First-principles data

formula; symmetry; case; method; remark; calculated band gap [eV]
Al₄P₂AsSb; Amm2; (001) in-plane biaxial strain of +0.75%; HSE06; -; 1.19
Cs2Cd2BrCl5; Cm; on the lattice of Cs2Pb2BrCl5; PBEsol; -; 2.48
YFe₂S₃; P3̄m1; -; PBEsol; not the ground state; 0.00
BaTiAs₂; P6₃/mmc; (0001) in-plane biaxial strain of +2.4%; HISS; -; 0.00